Computed values

compound; symmetry; functional; remark; highest zone-center phonon [cm⁻¹]
KBa2Ta3O9; P-3m1, trigonal; MACE-MPA-0 (machine-learned potential); without LO-TO splitting; 630
WC; P63mc, hexagonal; PET-OMat-S (machine-learned potential); without LO-TO splitting; 685